{"formula": "diamond cubic Si", "sg": "Fd-3m", "case": "Cr_Si defect, neutral charge state, spin magnetic moment 2 μ_B", "xc": "r²SCAN", "Cr off-centering distance d_off [Å]": 0.00}
{"formula": "diamond-cubic Ge", "case": "Cr_Ge defect, q = -1, spin state 2S = 3", "xc": "r²SCAN", "Cr off-centering distance d_off [Å]": 0.09}